PBEsol on rescaled r2SCAN geometries predicts that the Cl_Cu–P_Cu defect pair in Cu in Fm$\bar{3}$m (108-site supercell, 3.65 Å apart, on lattice sites 3.57 Å apart, sharing 4 host neighbours) (remark: the same calculation in r2SCAN missed its lab check on indium's pairs in Cu and Ag) has a binding energy (positive for attraction) of 0.105 eV.